LAK on r2SCAN geometries predicts that a Ga atom (bonded to 5 O; 3.44 Å from the defect) at an O vacancy (charge 0; the missing O was bonded to 2 Ga and 1 Zn; nearest metals Ga at 1.4 Å, Ga at 1.5 Å, Zn at 2.1 Å, Zn at 3.1 Å and Ga at 3.1 Å) in amorphous Ga-Zn oxide (Ga:Zn = 2:1) (remark: such values missed their lab check; a learned potential made the glass) has a quadrupole interaction constant C_Q of the ⁷¹Ga nucleus of 19.6 MHz.

r2SCAN predicts that a Ga atom (bonded to 4 O; 3.59 Å from the defect) at an O vacancy holding two H (charge 0; as two H on metals; the missing O was bonded to 3 Ga; nearest metals Ga at 1.7 Å, Ga at 1.9 Å, Ga at 2.1 Å, Zn at 2.9 Å and Ga at 3.0 Å) in amorphous gallium zinc oxide with an atomic Ga:Zn ratio of 5:1 (remark: such values missed their lab check; a learned potential made the glass) has a quadrupole interaction constant C_Q of the ⁷¹Ga nucleus of 23.3 MHz and a quadrupole asymmetry parameter η of 0.40.